Calculated properties

[PBEsol on r2SCAN geometries] (100) face of silicon, 2×1 reconstructed and covered with one chlorine per dimer atom, after 3.4 chlorine atoms per square nanometer are swapped for fluorine, recoil ejection of SiF from the surface, COM kick to SiF along the outward normal, 3 Si-Si bonds to slab, group's Si at depth 1.93 Å from topmost atom, A_cell = 1.18 nm², T = 0 K (remark: the same calculation in r2SCAN missed its lab check on differences between elements' cohesive energies): frozen-atom removal energy (to take neutral SiF far away with every atom frozen) = 6.17 eV
[RPBE on r2SCAN geometries] α-quartz SiO2(10-10) with 7.6 vicinal silanols per nm², recoil ejection of OH from the surface, kick along the outward normal to the group OH as a whole, which has 1 O-Si bond to the surface and whose O lies 0.01 Å below the highest atom, 1.31 nm² cell at 0 K (remark: not checked against measurements): frozen-atom removal energy (to take neutral OH far away with every atom frozen) = 5.87 eV
[PBEsol on r2SCAN geometries] Si0.5Ge0.5(100)-(2×1), with one H on each dimer atom, then modified (H replaced by F: 6.5 per nm²), recoil ejection of SiF3 from the surface, T = 0 K, supercell area 1.22 nm², outward normal recoil of the whole SiF₃ species, with its Si atom 0.98 Å deeper than the topmost atom and 1 Si–Ge bond to the surface (remark: not checked against measurements): frozen-atom removal energy (to take neutral SiF3 far away with every atom frozen) = 2.85 eV